DFT results

When substitutional copper in Si (charge +1, spin 1, about C3v symmetry, nucleus: Si with 4 Si at 2.35 to 2.38 Å, 5.87 Å from the atom with the most spin, mean of 3 alike) is calculated with PBEsol on HSE06 geometries (remark: the ground state is unsure), the Voronoi atomic spin population ρ is 0.021 electrons.